First-principles data

At the DFT-r2SCAN level, RbLa(NH2)4 in C2/c shows a mean Bader charge (Rb) of 0.84 e, a mean Bader charge (La) of 2.14 e, a mean Bader charge (N) of -1.37 e and a mean Bader charge (H) of 0.31 e.

According to r2SCAN+rVV10, tetragonal Ba8As5S in No. 82 has a mean Bader charge (Ba) of 1.28 e, a mean Bader charge (As) of -1.76 e and a mean Bader charge (S) of -1.49 e.

At the DFT-r2SCAN level, orthorhombic RbPO2F2 in No. 62 shows a mean Bader charge (Rb) of 0.92 e, a mean Bader charge (P) of 3.87 e, a mean Bader charge (O) of -1.55 e and a mean Bader charge (F) of -0.85 e.

At the r2SCAN+rVV10 level, triclinic C30H26CuN4O4 in No. 2 shows a mean Bader charge (N) of -1.33 e, a mean Bader charge (H) of 0.10 e, a mean Bader charge (Cu) of 1.17 e, a mean Bader charge (C) of 0.22 e and a mean Bader charge (O) of -1.25 e.

According to DFT-r2SCAN, orthorhombic InZn8Ag4 in No. 25 has a mean Bader charge (Ag) of -0.31 e, a mean Bader charge (Zn) of 0.13 e and a mean Bader charge (In) of 0.18 e.

According to DFT-r2SCAN, trigonal BaCN2 in No. 152 has a mean Bader charge (Ba) of 1.58 e, a mean Bader charge (C) of 1.64 e and a mean Bader charge (N) of -1.61 e.

According to DFT-r2SCAN, orthorhombic Nb2InF11 in No. 72 has a mean Bader charge (In) of 1.04 e, a mean Bader charge (Nb) of 3.14 e and a mean Bader charge (F) of -0.67 e.

At the DFT-r2SCAN level, tetragonal PdRhMo in No. 107 shows a mean Bader charge (Mo) of 0.77 e, a mean Bader charge (Rh) of -0.38 e and a mean Bader charge (Pd) of -0.39 e.

At the r2SCAN+rVV10 level, tetragonal SnMgCu2Te4 in No. 82 shows a mean Bader charge (Cu) of 0.22 e, a mean Bader charge (Mg) of 1.59 e, a mean Bader charge (Sn) of 0.77 e and a mean Bader charge (Te) of -0.70 e.

According to DFT-r2SCAN, Ti5AuAl2 in I4/mmm has a mean Bader charge (Ti) of 0.82 e, a mean Bader charge (Au) of -2.37 e and a mean Bader charge (Al) of -0.86 e.

According to DFT-r2SCAN, monoclinic Al4AgMg in No. 12 has a mean Bader charge (Mg) of 1.55 e, a mean Bader charge (Ag) of -1.10 e and a mean Bader charge (Al) of -0.11 e.

At the r2SCAN+U level, La2CuRuO6 in P-1 shows a mean Bader charge (La) of 2.15 e, a mean Bader charge (Cu) of 1.17 e, a mean Bader charge (Ru) of 1.83 e and a mean Bader charge (O) of -1.22 e.

At the DFT-r2SCAN level, orthorhombic ZnAu8 in No. 71 shows a mean Bader charge (Au) of -0.09 e and a mean Bader charge (Zn) of 0.73 e.

According to DFT-r2SCAN, hexagonal GaIn2Mg6 in No. 189 has a mean Bader charge (Mg) of 1.43 e, a mean Bader charge (In) of -2.69 e and a mean Bader charge (Ga) of -3.18 e.

According to DFT-r2SCAN, rhombohedral Sn4Pt2Ir in No. 166 has a mean Bader charge (Ir) of -0.94 e, a mean Bader charge (Pt) of -1.12 e and a mean Bader charge (Sn) of 0.80 e.

According to DFT-r2SCAN, orthorhombic Co3Ge in No. 63 has a mean Bader charge (Co) of -0.01 e and a mean Bader charge (Ge) of 0.02 e.